With r²SCAN, we obtain for Mg4ZnIn4 (space group I4/mmm) (remark: metallic, and in good metals electrons carry most of the heat) a K/μ of 6.05, a P-wave velocity VP of 3.35 km s⁻¹, a sound velocity vT (shear mode) of 1.23 km s⁻¹, an average speed of sound of 1.40 km s⁻¹, a Debye characteristic temperature of 148 K and a minimum lattice thermal conductivity of 0.41 W/m-K.
Calculations on LiCeOTe (space group P4/nmm, #129) with r²SCAN yield an effective mass of electrons in the (001) plane of 4.3 m0.
Calculations on BaLaPd2Ga2 (space group P-3m1, #164) with r²SCAN yield a CIELAB lightness L* of 80, a CIELAB a* of 4, a b* value of 24 and a CIELAB chroma C* of 24.
Calculations on GaPaF6 (space group Fm-3m, #225) with r²SCAN yield an electric field gradient (EFG) Vzz at gallium nuclei of 0.00 ×10²¹ V/m², an electric field gradient (EFG) Vzz at protactinium nuclei of 0.00 ×10²¹ V/m², an electric field gradient (EFG) Vzz at fluorine nuclei of 4.14 ×10²¹ V/m² and an EFG asymmetry (F) of 0.00.
With r²SCAN+rVV10, we obtain for Ta3TeI4Cl3 (space group P3m1, #156) an average Bader volume of Ta of 14.9 Å³, an average Bader volume of Te of 34.7 Å³, an average Bader volume of I of 39.1 Å³ and an average Bader volume of Cl of 28.2 Å³.
With r²SCAN+rVV10, we obtain for C10H20N2O6 (space group P2_1/c, #14) a theoretical density of 1.37 g cm⁻³.
With r²SCAN, we obtain for C14H19NO (space group Pc, #7) a r2SCAN gap without SOC of 4.25 eV.
With r²SCAN+rVV10, we obtain for Cs2NaLiTe2 (space group P-4m2, #115) an effective mass of electrons in the (001) plane of 0.43 m0 and an electron effective mass me* along the c direction of 1.9 m0.
With r²SCAN, we obtain for BaCaRu2Si2 (space group P4mm) an average Bader volume of Ba of 32.0 Å³, an average Bader volume of Ca of 17.7 Å³, an average Bader volume of Ru of 20.7 Å³ and an average Bader volume of Si of 24.7 Å³.
Calculations on CsTlVCl6 (space group C2) with r²SCAN+U+rVV10 yield a formation energy relative to the convex hull of 114 meV atom⁻¹, a theoretical density of 3.50 g cm⁻³ and a formation energy with SOC of -1.425 eV atom⁻¹.
With r²SCAN+rVV10, we obtain for Tl9GdTe6 (space group I4/m) a depth of the opposite-spin VBM below the overall VBM of 0.02 eV and an E_CBM(opposite spin) − E_CBM of 0.00 eV.
With r²SCAN, we obtain for Lu3IrO7 (space group P2_1/m, #11) an average Bader volume of Lu of 11.8 Å³, an average Bader volume of Ir of 11.4 Å³ and an average Bader volume of O of 12.5 Å³.